compound, space group, system, functional, remark, result
transition state for formation of Co(SiCl3)Cl and HCl from CoCl2 and SiHCl3 by homogeneous vapor-phase silylation, -, on the quartet potential energy surface, ωB97X-D3(BJ), -, H-Cl distance (forming bond) 1.40 Å; H-Cl Mayer bond order (forming bond) 0.65
initially bare (1-102) surface of α-Al2O3 after O → 2 F exchange at 8.2 O sites per nm², -, 1.22 nm^2 surface supercell, r²SCAN+rVV10, "a rebuilt layer, which a real surface needn't reach", shift of the vacuum level from the unmodified surface (against the potential deep in the slab) 2.19 eV
monoclinic ZrO2, P21/c, "Mn on Zr's site, charge -2, spin 5/2, about C1 symmetry, nucleus: Zr with 7 O at 1.97 to 2.33 Å, 3.85 Å from the atom with the most spin", HSE06, hardly checked against measurements for such a metal; the isotropic part is numerically unsure by about 3 MHz; the isotropic part lacks core polarization, principal ⁹¹Zr hyperfine value (smallest in size) -0.93 MHz; principal ⁹¹Zr hyperfine value (middle in size) -0.97 MHz; principal ⁹¹Zr hyperfine value (largest in size) -1.50 MHz
Al2O3 on (0001) Al0.25Ga0.75N, -, "interstitial H (charge -1; 4.8 Å into the Al0.25Ga0.75N from the interface at the N face (000-1) of Al0.25Ga0.75N; nearest its centre are H at 0.0 Å, Al at 1.7 Å and Ga at 1.8 Å) in a stack", PBEsol on HSE06 geometries, atoms' shifts narrowly missed their lab check; one small model of the interface; the glass has partly ordered, "initial-state Al 2p binding-energy shift caused by the defect (one atom 1.7 Å from the defect's centre) -0.55 eV; initial-state Ga 2p binding-energy shift caused by the defect (one atom 1.8 Å from the defect's centre) -0.66 eV; initial-state Ga 2p binding-energy shift caused by the defect (one atom 1.9 Å from the defect's centre) -0.65 eV; initial-state N 1s binding-energy shift caused by the defect (one atom 2.3 Å from the defect's centre, the 3rd highest in value of 3 sorts there) -0.72 eV; initial-state N 1s binding-energy shift caused by the defect (one atom 2.3 Å from the defect's centre, the 2nd highest in value of 3 sorts there) -0.56 eV; initial-state N 1s binding-energy shift caused by the defect (mean over 2 atoms 2.3 Å from the defect's centre, the highest in value of 3 sorts there) -0.47 eV"
"Cl/Si0.5Ge0.5(100)-(2×1) with two Cl per dimer, one on each atom", -, "surface Ge atom (bonded to Cl and Si, and to F and N of the adsorbate; 1.2 Å below the adsorbate-free surface's top heavy atom) beside reacted NF3 (split into FN (on Ge and Si), F (on Si) and F (on Ge)), coverage 0.82 × 10¹⁴ cm⁻²", r²SCAN+rVV10, one random arrangement of the alloy; other products may be lower, bond length Ge-Cl 2.11 Å; bond length Ge-Si 2.43 Å; bond length Ge-F (to the adsorbate) 1.77 Å; bond length Ge-N (to the adsorbate) 1.85 Å
α-cristobalite SiO2(101) with 4.9 single silanols per nm², -, "reaction O-AlH2(NEtMe2)* + O3 → O-AlH(NEtMe2)(OOOH)* (oxidant's insertion; following O-H* + AlH3(NEtMe2) → O-AlH2(NEtMe2)* + H2; the grafted Al is bonded to one O of the surface), 1.63 nm² cell", r²SCAN+rVV10, -, zero-point correction to the adsorption energy before reaction 0.02 eV; zero-point correction to the reaction energy (from the separated reactants to the product) 0.21 eV
BN, F-43m, "vacancy of N, net spin 0 μB at charge +3 and 1 μB at charge +2", r2SCAN, one charge would lose its carrier to a band; such values missed their lab check, "relaxation energy (charge +3, from the geometry of charge +2) 0.86 eV; Huang Rhys factor (charge +3, from the geometry of charge +2) 8.7; effective phonon energy (charge +3, along the +3/+2 configuration coordinate) 91 meV; relaxation energy (charge +2, from the geometry of charge +3) 0.87 eV; Huang Rhys factor (charge +2, from the geometry of charge +3) 8.8; effective phonon energy (charge +2, along the +3/+2 configuration coordinate) 91 meV"
reaction Ru(dmpd)2* + O* → Ru(CH3C(CH2)CC(CH2)CH3)(dmpd)* + OH* on Ru(10-11), -, "dmpd: 2,4-dimethylpentadienyl", optB88-vdW//rev-vdW-DF2, "this method puts whole depositions too far uphill; close to its periodic image, so may depend on the cell's size", reaction energy (each species adsorbed separately) -2.73 eV
the gas-phase reaction Ag(C5Me5) → Ag + C5Me5, -, -, a collision-limit estimate on ωB97M(2)//PBE0-D3(BJ), not checked against measurements, log10 of an upper bound on the high-pressure rate constant in s⁻¹ (200 °C) 3.2; log10 of an upper bound on the high-pressure rate constant in s⁻¹ (300 °C) 5.4; log10 of an upper bound on the high-pressure rate constant in s⁻¹ (400 °C) 7.0
amorphous In-Ga-Zn oxide (In:Ga:Zn = 2:1:1), -, "O atom (neighbours Ga at 1.87 Å (which has 4 O), Ga at 1.88 Å (4 O), Zn at 2.06 Å (4 O), In at 2.35 Å (6 O); 3.94 Å from the defect) at an O vacancy holding one H (charge +1; as H on metal; the missing O was bonded to 1 In and 2 Ga; nearest metals Ga at 1.7 Å, Ga at 2.2 Å, In at 2.3 Å, In at 3.0 Å and Zn at 3.4 Å)", r²SCAN ΔSCF, "not checked against measurements; a learned potential made the glass; without the cell's charged background, about 0.2 eV higher per unit of positive charge", core-level O 1s binding-energy shift (relative to its element's mean in the defect-free film) 0.56 eV
rhodium aluminide (RhAl), Pm-3m, "La diffusing by the vacancy mechanism, on the Al sublattice, in a pair with one Al vacancy", optB86b-vdW on r²SCAN geometries, not checked against measurements, solute-vacancy binding energy (positive if they attract) 0.44 eV
W on Ga's site near the interface of amorphous Al2O3 on amorphous InGaZnO4, -, "0.6 Å into the amorphous InGaZnO4 from interface 2, at a site bonded to 5 O, Fermi level at the VBM of amorphous InGaZnO4, against bcc W and α-Ga", HISS, one site in one model; not converged with the cell's size; an unsure charge correction; a hybrid's energy for a metal is a doubtful reference; not checked against measurements, formation energy (charge +3) -9.72 eV
an extra N atom in amorphous Ta75Si25, -, "in one cell, at the highest saddle of the easiest endless path, with nearby atoms Si 1.82, Ta 2.12, Ta 2.14, Ta 2.36, Ta 2.44, Ta 2.65 Å away, without zero-point energy", r2SCAN, not checked against measurements; for H in metallic glasses such barriers are mostly above the measured ones; a learned potential made the glass, "activation energy of permeation (per atom, from N2 gas) -0.51 eV"
fivefold site on the (100) surface of ScF3, -, "reaction Sc(CH3COO)2* + F* → Sc vacancy + ScF(CH3COO)2(g) at a top Sc atom (originally bonded to 5 F), 1.62 nm^2 surface supercell", ωB97M-V//r²SCAN+rVV10, not checked against measurements; a state may be metastable; includes a rearrangement of the surface; the vacancy's form may be peculiar to r2SCAN+rVV10, desorption energy of the etch product 6.01 eV
Co(CH2CHCH2)(CO)3* dissociation into Co(CH2CHCH2)(CO)2* and CO* on the Co/Si-terminated CoSi2(110) surface, -, -, rev-vdW-DF2, this method missed its lab check; DFT didn't follow the whole path, energy of the transition state relative to the gas-phase reactant -0.39 eV
gaseous InCl3(OH2), -, name: aquatrichloroindium, binary-encounter-Bethe (BEB) theory on G0W0 levels//ωB97X-D3(BJ), not checked against measurements, total electron-impact ionization cross section at 12 eV 0.170 Å²; total electron-impact ionization cross section at 15 eV 2.43 Å²; total electron-impact ionization cross section at 20 eV 6.20 Å²; total electron-impact ionization cross section at 30 eV 11.2 Å²; total electron-impact ionization cross section at 50 eV 15.4 Å²; total electron-impact ionization cross section at 70 eV 16.3 Å²
wurtzite GaN, P63mc, "Tc on Ga's site, charge 0, atom: N with 3 Ga at 1.94 to 1.95 Å and 1 Tc at 2.00 Å, 2.0 Å from the defect", r²SCAN ΔSCF, such values missed their lab check, core-level N 1s binding-energy shift (relative to the perfect crystal) -0.05 eV; initial-state part of the N 1s shift (relative to the perfect crystal) 0.15 eV; final-state (screening) part of the N 1s shift (relative to the perfect crystal) -0.20 eV
4H-carborundum, -, "Al–Be complex (AlSi–BeSi), 4H polytype, charge -1, spin 1, on the hexagonal site of Si and the hexagonal site of Si, about C1 symmetry, nucleus: C with 3 Si at 1.86 to 1.87 Å, with the most spin", PBEsol on HSE06 geometries, the ground state is unsure, isotropic ¹³C hyperfine coupling a 17.8 MHz; axial ¹³C hyperfine coupling b (A∥ = a + 2b) 15.6 MHz; net spin on the atom (in its Voronoi cell) 0.351 electrons
R3m InGaZnO4 with I substituted for 1.56% of the O atoms (7.7×10²⁰ cm⁻³), -, "Ga and Zn in different layers, q = 0 dopant with periodic images, nearest neighbors 1 Ga and 3 Zn, r2SCAN lattice of the undoped host, no SOC", r2SCAN, not checked against measurements, "dopant scattering potential for electrons (rms matrix element times cell volume, between states 0.60 Å⁻¹ apart and 1.09 eV from the band edge) 12 eV Å³"
polar orthorhombic (Pca21) ZrO2 with La on 6.25% of the cation sites and Nb on 6.25% of the cation sites, -, "(001) film at 0% biaxial strain, one quasi-random Zr28La2Nb2O64 cell, uniform polarization reversal with oxygen crossing the cation planes, through Pbcm", r2SCAN, not checked against measurements, "switching barrier 134.0 meV per formula unit; energy of the reversed state relative to the start, with the dopants left in place 1.3 meV per formula unit; spontaneous polarization (half the charge switched along c) 69.7 μC/cm²"
"isolated Ni(ads) on biaxially strained Mo(110) (ε = −1.5%, compressive)", -, -, RPBE, the same calculation in r2SCAN+rVV10 missed its lab check on metal adatoms, adsorption energy from the free atom (negative if bound) -4.102 eV
clean Si0.75Ge0.25(001) with the 2×1 reconstruction, -, "band of the antisymmetric Si-H stretch of SiH2 bonded to Si (one mode per cell) at the reacting site after the step Si2H6(g) → Si2H5* + H* (at the two atoms of one dimer (bare Si and bare Si)), supercell cross-section 2.4 nm²", PBEsol, not checked against measurements; the product may have lower forms, "infrared intensity (per cell, field normal to the surface) 14 km/mol"
the aqueous oxidation of the Si-Si bond of SiH(SiH3)(OH)-SiH3 (a cluster model of silicon) by ClO⁻, -, "3 further explicit waters, etchant at 1 mol/L, an alternative to the lowest path found, multistep oxidation", DLPNO-CCSD(T)/CBS//B3LYP-D4 plus ωB97M-V/SMD solvation, "this method missed its lab check; only the oxidant's O transfer was searched, and its Cl transfer may be much faster", Gibbs energy barrier at 25 °C (largest rise from the reactants or any minimum reached first) 44.2 kJ/mol
amorphous InGaZnO_x (In/Ga/Zn molar ratio 1/4/1), -, "In atom (bonded to 4 O at 2.05 to 2.11 Å), non-defective cell, melt-quench realization 8", r²SCAN with semicore states, "such values missed their lab check, which had only other elements; a learned potential made the glass", quadrupole coupling C_Q of ¹¹⁵In 258 MHz